DFT results

Crystal  Symmetry  Case  Functional  Remark  E$_{form}$ [eV]
ZrPd$_{2}$Si$_{2}$  I4/mmm, No. 139  neutral missing Zr atom (VZr), relative to the pure elements, supercell of 25 atoms  MS-PBEl  doubtful: it includes the strain energy of another functional's geometry  3.68
K$_{3}$ReC$_{4}$N$_{4}$O$_{2}$  P$\bar{1}$, No. 2  neutral N-on-C antisite (NC) (site 1 of 2), relative to the pure elements, supercell of 28 atoms  vdW-DF2  -  1.01
InAl$_{3}$P$_{2}$Sb$_{2}$  Cmm2, No. 35  neutral Al-on-In antisite (AlIn), relative to the pure elements, supercell of 32 atoms  HSE06  -  -0.47
SrLaPSe  R3m, No. 160  neutral Se-on-P antisite (SeP), relative to the pure elements, supercell of 28 atoms  HSE06  doubtful: it includes the strain energy of another functional's geometry  -1.21
Na$_{2}$MnSnSe$_{4}$  P$\bar{4}$, No. 81  neutral missing Na atom (VNa) (site 1 of 2), relative to the pure elements, supercell of 32 atoms  PET-OMat-S (machine-learned potential)  -  2.11
In7AlPAs7  Pmm2  neutral As vacancy (site 2 of 7), 32-atom cell, from the pure elements  HSE06  doubtful: it includes the strain energy of another functional's geometry  2.62
CaY2Ag6  P6/mmm  neutral Y-on-Ag antisite, 27-atom cell, from the pure elements  r2SCAN+D3(BJ)-ATM  -  1.04
Ta$_{6}$Nb$_{2}$CN$_{3}$  P2/m, No. 10  neutral missing Ta atom (VTa) (site 3 of 3), relative to the pure elements, supercell of 24 atoms  PET-OMat-S (machine-learned potential)  -  1.98